PBEsol+DMFT predicts that a neutral vacancy on the cobalt sublattice (V_Co) in Mn₂CoSi (space group No. 139) (calculated in a cell of 32 atoms) has a largest lasting moment of a d shell in the paramagnet of 2.955 μB and a largest instantaneous moment of a d shell of 3.249 μB.